Compound & Symmetry & System & Functional & Remark & Result \\
\hline
gas-phase proton-transfer reaction WO(NH2)2Cl2 + NH3 → WO(NH2)3Cl + HCl & - & - & ωB97X-D3(BJ) & - & singlet TS entropy relative to isolated reactants (T = 298 K, p = 1 bar) -147.9 J/(mol K); ZPE(TS) − ΣZPE(isolated reactants) for the singlet path -5.9 kJ/mol \\
bare bixbyite In2O3(111) & - & F atom (in F5W; bonded to W, and to In of the surface; one of 2 alike) of reacted WF6 (split into F5W (on In and O) and F (on In)), coverage 0.56 per nm² & HSE06 ΔSCF on r²SCAN+rVV10 geometries & not checked against measurements; other products may be lower & F 1s binding energy shift relative to F bonded to W in gas-phase WF6 -2.21 eV \\
bare Mo(110) & - & C atom (bonded to H and 2 C, and to 3 Mo of the surface) of intact adsorbed Ru(EtCp)2, coverage 0.89 per nm² & RPBE ΔSCF on r²SCAN+rVV10 geometries & its lab check passed, but had no case like this; partly dissociated, with a bond stretched by over 18% & C 1s BE (vs. E_F, one-point calibration to experiment) 284.51 eV \\
tetragonal strontium titanate & #140 & Ni dopant on a Ti site, charge -1, spin 1/2, about C1 symmetry, nucleus: Ni with 6 O at 1.90 to 2.06 Å, part of the defect and with the most spin & DD-PBE0 on HSE06 geometries & not checked against measurements; some of the distortion may be the host's own & ⁶¹Ni quadrupole coupling constant -42.3 MHz \\
aqueous cleavage of the Ge-Si bond of Ge(OH)-Si at a corner of a ten-atom cage cut from silicon and capped with H, as on a (111) face, with Si elsewhere (a cluster model of SiGe) by HF & - & reactants plus 3 explicit H2O, etchant conc. 1 M, direct non-adduct route & LC-ωPBE-D3(BJ)/SMD//B3LYP-D4 & this method missed its lab check; the change with temperature is unreliable; ωB97M-V's barriers for Ge and SiGe are far above those from measured etch rates & log10 k (Eyring, per bond, k in s⁻¹, 80 °C, 1 M etchant) -14.0 \\
Cl adatom on Si-terminated NiSi2(111) at an Si precoverage of 10.4 nm⁻² & - & 1.15 nm² surface supercell & RPBE//rev-vdW-DF2 & the same calculation in rev-vdW-DF2 missed its lab check on clean surfaces & energy of adsorption (negative = exothermic) -3.40 eV; ΔΔE_ads vs. clean surface (positive = weaker binding) -0.19 eV \\
gaseous RuHCl2I(CO)2 & - & - & PW6B95-D3(BJ)//ωB97X-D3(BJ) & - & ΔE(singlet → triplet) 27.7 kJ/mol \\
rutile tin dioxide & #136 & Ru dopant on a Sn site, N↑ − N↓ equivalent to 3 μB at q = +1 and 2 μB at q = 0 & HISS + one-dimensional multiphonon theory with HSE06 coupling & other routes probably dominate; depends on where the coupling is taken; such values missed their lab check badly, and real capture can be far faster & direct multiphonon-emission cross section for valence-band hole capture at 300 K, q = 0 3.7e-20 cm² \\
baddeleyite (zirconia) & - & As dopant on a Zr site, N↑ − N↓ equivalent to 0 μB at q = +1 and 1 μB at q = 0 & HSE06 & one charge is never the lowest (negative U); one vibration describes it poorly; from an extrapolated curve; such barriers missed their lab check, and real ones can be far lower & classical electron-capture energy barrier from the crossing of the configuration-coordinate curves, initial charge +1 0.05 eV \\
In-Y co-doped h-BN-like AlN (4.17% In, 4.17% Y of cation sites), constrained to be planar & - & fully relaxed, single Al44In2Y2N48 SQS & r²SCAN+rVV10 & - & effective CN of Al 4.5; average bond length l_av of Al 1.952 angstrom; effective CN of In 4.9; average bond length l_av of In 2.147 angstrom; effective CN of Y 4.9; average bond length l_av of Y 2.198 angstrom \\
amorphous In-Zn oxide (In:Zn = 2:1) & - & O atom (of a hydroxyl; neighbours In at 2.07 Å (which has 5 O), In at 2.15 Å (6 O); H at 0.989 Å; 0.99 Å from the defect) at interstitial H (charge +1; as a hydroxyl; nearest metals Zn at 2.4 Å, In at 2.6 Å, In at 2.7 Å, In at 2.7 Å and Zn at 3.0 Å) & LAK with a full core hole on r²SCAN geometries & such values missed their lab check; a learned potential made the glass; includes a lasting rearrangement of the glass & O K-edge absorption onset shift relative to the same atom without the defect 2.17 eV; O K-edge XAS spectral centroid relative to that of the same atom in the absence of the defect 0.94 eV \\
amorphous In-Ga-Zn oxide (In:Ga:Zn = 2:3:1) & - & O atom (bonded to 1 Ga and 2 Zn; 3.79 Å from the defect) at an O vacancy holding one H (charge +1; as H on metal; the missing O was bonded to 2 Ga and 1 Zn; nearest metals Ga at 1.7 Å, Ga at 1.7 Å, Zn at 2.6 Å, Ga at 3.5 Å and Zn at 3.5 Å) & LAK on r²SCAN geometries & such values missed their lab check; a learned potential made the glass; includes a lasting rearrangement of the glass & C_Q (e²qQ/h) of ¹⁷O -2.74 MHz \\
the product complex of the gas-phase ligand exchange Cu(acac)2 + SiH2I2 → Cu(acac)I + SiH2IOC(CH3)(CHC(CH3)(O)) & - & doublet; acac: acetylacetonate & r²SCAN-D4//ωB97X-D3(BJ) & not checked against measurements & enthalpy at 298 K with respect to the infinitely separated reactants -71.0 kJ/mol \\
Hf(NEtMe)4 adsorbed on chlorinated monoclinic HfO2(-111), with 2.3 terminal Cl and 6.9 bridging Cl per nm² & - & molecularly adsorbed at 0.76 per nm² & r²SCAN+rVV10 & not checked against measurements & adsorption energy, defined as E(adsorbate/surface) − E(surface) − E(free adsorbate) -0.87 eV \\
solid Eu(diglyme)(hfac)3 & - & molecular crystal, P21/c, Z = 4 (primitive cell), ordered model of the disordered structure & r²SCAN-D4//rev-vdW-DF2 & the same calculation in rev-vdW-DF2 missed its lab check on differences between like compounds & electronic energy change on sublimation (no vibrational terms) 147.2 kJ/mol; enthalpy of sublimation at 298 K, estimated as the static sublimation energy minus 2RT 142.2 kJ/mol; D4 dispersion contribution to the static sublimation energy 88.3 kJ/mol \\
MFM capacitor at 0 V (ferroelectric: Pca21 Hf0.5Zr0.5O2 (111), both electrodes: Rh (111)) & - & 6 cation planes thick, ordered alloy, fcc Rh strained to fit the film, abrupt single-domain model, polarization counted from cubic fluorite, with 1/2 O added and 1/2 H added for each outermost cation at its top interface, polarized away from the top interface & RPBE on r²SCAN+rVV10 geometries & not checked against measurements; includes any change in the interface's reconstruction & ΔE_OH relative to the stoichiometric interface, O2 and H2 references at 0 K, uncorrected -1.95 eV per OH added \\